α-Li3BO3 by r2SCAN -> calculated density 2.15 g cm⁻³, E_hull (compound itself excluded from the hull) 61 meV per atom, cohesive energy per atom 5.14 eV/atom
tetragonal Ir4Os2Ni3 (space group P4/mmm) by r2SCAN -> calculated density 18.77 g cm⁻³, cohesive energy per atom 6.50 eV/atom, DOS at EF 0.91 per eV per atom
CsNO2 (space group Cmcm) by r2SCAN+rVV10 -> calculated density 3.79 g cm⁻³, E_hull (compound itself excluded from the hull) 12 meV per atom, cohesive energy per atom 3.86 eV/atom [lab value: CsNO2 (cubic, Pm-3m): density = 3.5 g/cm³]
monoclinic Dy3Si2O6Cl5 (space group C2/m) by r2SCAN+rVV10 -> calculated density 4.46 g cm⁻³, E_hull (compound itself excluded from the hull) 11 meV per atom
monoclinic FeMn2O6 (space group Pc) by r2SCAN+U -> calculated density 5.16 g cm⁻³
CrO(OH) (space group R3m) by PBE+U -> calculated density 3.91 g cm⁻³ [lab value: CrO(OH) (bracewellite, Pnma): density = 4.286 g/cm³ (calculated from X-ray cell)]
monoclinic CoAsTe (space group P21/c) by PBEsol -> calculated density 8.09 g cm⁻³, DOS at EF 0.23 per eV per atom
tetragonal CdAs2 (space group I4122) by r2SCAN+rVV10 -> calculated density 5.83 g cm⁻³, E_hull (compound itself excluded from the hull) -25 meV per atom, cohesive energy per atom 2.62 eV/atom [lab value: density = 5.8 g/cm³ (tetragonal)]
orthorhombic MgO2H2 (space group Pmn21) by r2SCAN+D3 -> calculated density 2.57 g cm⁻³, E_hull (compound itself excluded from the hull) 54 meV per atom [lab value: MgO2H2 (brucite, P-3m1): density = 2.39 g/cm³ (from specific gravity)]
TlSnF3 (space group Cm) by r2SCAN+rVV10 -> calculated density 6.77 g cm⁻³, E_hull (compound itself excluded from the hull) 9 meV per atom, cohesive energy per atom 3.94 eV/atom
triclinic CuCs4O4 (space group P-1) by r2SCAN -> calculated density 4.94 g cm⁻³, E_hull (compound itself excluded from the hull) 62 meV per atom, cohesive energy per atom 3.09 eV/atom
monoclinic TiSc2CaS6 (space group C2/m) by r2SCAN+D3 -> calculated density 2.78 g cm⁻³, E_hull (compound itself excluded from the hull) 24 meV per atom